Simulation summary

formula & theory & remark & result \\
\hline
amorphous Fe79B16C5 & r2SCAN & a learned potential made the glass & specific heat capacity in the harmonic approximation at 500 K 0.505 J/g·K; specific heat capacity in the harmonic approximation at 600 K 0.514 J/g·K \\
a-Si$_{0.74}$Ba$_{0.26}$O$_{1.74}$ & r2SCAN+rVV10 & a learned potential made the glass & specific heat capacity in the harmonic approximation at 100 K 0.227 J/g·K; specific heat capacity in the harmonic approximation at 150 K 0.325 J/g·K; specific heat capacity in the harmonic approximation at 200 K 0.404 J/g·K; specific heat capacity in the harmonic approximation at 250 K 0.469 J/g·K; specific heat capacity in the harmonic approximation at room temperature 0.523 J/g·K; specific heat capacity in the harmonic approximation at 400 K 0.604 J/g·K \\
a-Si$_{0.4}$Ge$_{0.28}$W$_{0.24}$Ti$_{0.08}$O$_{2.24}$ & r2SCAN+rVV10 & a learned potential made the glass & specific heat capacity in the harmonic approximation at 100 K 0.195 J/g·K; specific heat capacity in the harmonic approximation at 150 K 0.286 J/g·K; specific heat capacity in the harmonic approximation at 200 K 0.359 J/g·K; specific heat capacity in the harmonic approximation at 250 K 0.417 J/g·K; specific heat capacity in the harmonic approximation at room temperature 0.465 J/g·K; specific heat capacity in the harmonic approximation at 400 K 0.535 J/g·K \\
amorphous tin zinc oxide (Zn/(Sn+Zn) = 0.24) & r2SCAN+rVV10 & a learned potential made the glass & specific heat capacity in the harmonic approximation at 100 K 0.167 J/g·K; specific heat capacity in the harmonic approximation at 150 K 0.248 J/g·K; specific heat capacity in the harmonic approximation at 200 K 0.311 J/g·K; specific heat capacity in the harmonic approximation at 250 K 0.357 J/g·K; specific heat capacity in the harmonic approximation at room temperature 0.392 J/g·K; specific heat capacity in the harmonic approximation at 400 K 0.435 J/g·K \\
a-Si$_{0.81}$P$_{0.19}$O$_x$ & r2SCAN+rVV10 & a learned potential made the glass & specific heat capacity in the harmonic approximation at 500 K 0.964 J/g·K; specific heat capacity in the harmonic approximation at 600 K 1.03 J/g·K \\
amorphous hafnium strontium oxynitride (Hf$_{0.72}$Sr$_{0.28}$O$_{1.294}$N$_{0.284}$) & r2SCAN+rVV10 & a learned potential made the glass & specific heat capacity in the harmonic approximation at 500 K 0.327 J/g·K; specific heat capacity in the harmonic approximation at 600 K 0.337 J/g·K \\
a-Te$_{0.72}$Sb$_{0.28}$ & r2SCAN+rVV10 & a learned potential made the glass & specific heat capacity in the harmonic approximation at 100 K 0.169 J/g·K; specific heat capacity in the harmonic approximation at 150 K 0.184 J/g·K; specific heat capacity in the harmonic approximation at 200 K 0.190 J/g·K; specific heat capacity in the harmonic approximation at 250 K 0.192 J/g·K; specific heat capacity in the harmonic approximation at room temperature 0.194 J/g·K; specific heat capacity in the harmonic approximation at 400 K 0.196 J/g·K \\
a-As-Se-Ge (40 at.% Se and 20 at.% Ge, balance As) & r2SCAN+rVV10 & a learned potential made the glass & specific heat capacity in the harmonic approximation at 100 K 0.219 J/g·K; specific heat capacity in the harmonic approximation at 150 K 0.267 J/g·K; specific heat capacity in the harmonic approximation at 200 K 0.290 J/g·K; specific heat capacity in the harmonic approximation at 250 K 0.303 J/g·K; specific heat capacity in the harmonic approximation at room temperature 0.310 J/g·K; specific heat capacity in the harmonic approximation at 400 K 0.317 J/g·K \\
a-Ta$_{0.35}$Te$_{0.65}$O$_{2.17}$ & r2SCAN+rVV10 & a learned potential made the glass & specific heat capacity in the harmonic approximation at 500 K 0.391 J/g·K; specific heat capacity in the harmonic approximation at 600 K 0.404 J/g·K \\
a-Te$_{0.32}$Se$_{0.24}$Sb$_{0.22}$S$_{0.22}$ & r2SCAN+rVV10 & a learned potential made the glass & specific heat capacity in the harmonic approximation at 500 K 0.262 J/g·K; specific heat capacity in the harmonic approximation at 600 K 0.263 J/g·K \\
a-Zn$_{0.78}$Si$_{0.22}$O$_x$ & r2SCAN+rVV10 & a learned potential made the glass & specific heat capacity in the harmonic approximation at 100 K 0.248 J/g·K; specific heat capacity in the harmonic approximation at 150 K 0.351 J/g·K; specific heat capacity in the harmonic approximation at 200 K 0.430 J/g·K; specific heat capacity in the harmonic approximation at 250 K 0.490 J/g·K; specific heat capacity in the harmonic approximation at room temperature 0.535 J/g·K; specific heat capacity in the harmonic approximation at 400 K 0.597 J/g·K \\
amorphous silicon aluminum oxynitride (Si$_{0.75}$Al$_{0.25}$O$_{1.364}$N$_{0.341}$) & r2SCAN+rVV10 & a learned potential made the glass & specific heat capacity in the harmonic approximation at 100 K 0.233 J/g·K; specific heat capacity in the harmonic approximation at 150 K 0.389 J/g·K; specific heat capacity in the harmonic approximation at 200 K 0.524 J/g·K; specific heat capacity in the harmonic approximation at 250 K 0.639 J/g·K; specific heat capacity in the harmonic approximation at room temperature 0.735 J/g·K; specific heat capacity in the harmonic approximation at 400 K 0.880 J/g·K \\
amorphous Zr48Al32Hf20 oxide & r2SCAN+rVV10 & a learned potential made the glass & specific heat capacity in the harmonic approximation at 100 K 0.159 J/g·K; specific heat capacity in the harmonic approximation at 150 K 0.255 J/g·K; specific heat capacity in the harmonic approximation at 200 K 0.333 J/g·K; specific heat capacity in the harmonic approximation at 250 K 0.393 J/g·K; specific heat capacity in the harmonic approximation at room temperature 0.438 J/g·K; specific heat capacity in the harmonic approximation at 400 K 0.496 J/g·K \\
a-BNH (atomic ratio B:N:H = 63:7:30, mass density 1.746 g cm⁻³) & r2SCAN+rVV10 & a learned potential made the glass & specific heat capacity in the harmonic approximation at 100 K 0.207 J/g·K; specific heat capacity in the harmonic approximation at 150 K 0.427 J/g·K; specific heat capacity in the harmonic approximation at 200 K 0.693 J/g·K; specific heat capacity in the harmonic approximation at 250 K 0.969 J/g·K; specific heat capacity in the harmonic approximation at room temperature 1.23 J/g·K; specific heat capacity in the harmonic approximation at 400 K 1.64 J/g·K \\
a-Si$_{0.51}$K$_{0.28}$B$_{0.16}$Li$_{0.05}$O$_{1.42}$ & r2SCAN+rVV10 & a learned potential made the glass; the cells have voids & specific heat capacity in the harmonic approximation at 100 K 0.343 J/g·K; specific heat capacity in the harmonic approximation at 150 K 0.482 J/g·K; specific heat capacity in the harmonic approximation at 200 K 0.594 J/g·K; specific heat capacity in the harmonic approximation at 250 K 0.688 J/g·K; specific heat capacity in the harmonic approximation at room temperature 0.766 J/g·K; specific heat capacity in the harmonic approximation at 400 K 0.885 J/g·K \\
a-Te$_{0.53}$Si$_{0.35}$In$_{0.12}$ & r2SCAN+rVV10 & a learned potential made the glass & specific heat capacity in the harmonic approximation at 500 K 0.265 J/g·K; specific heat capacity in the harmonic approximation at 600 K 0.267 J/g·K \\